When a lone N2 molecule on free-standing monolayer 1H-MoS2 with one Mo and its full shell of six S neighbours removed (at the transition state for passing through) is calculated with r2SCAN+rVV10 (remark: the gas bonds to the opening on its way, and may stay there; the molecule can also react with the sheet), the guest harmonic frequency ω (highest mode, sheet held rigid) is 2414 cm-1, the 2nd highest harmonic normal-mode frequency of the guest with all host atoms fixed is 218 cm-1 and the harmonic wavenumber ν̃ of the 3rd highest guest mode (rigid sheet) is 139 cm-1.

We ran r2SCAN+rVV10 on one Se atom on free-standing graphene with a divacancy rebuilt as three pentagons and three heptagons (at the transition state for passing through) (remark: bonds of the sheet break open) and found that its guest harmonic frequency ω (highest mode, sheet held rigid) is 418 cm-1 and its 2nd highest harmonic normal-mode frequency of the guest with all host atoms fixed is 356 cm-1.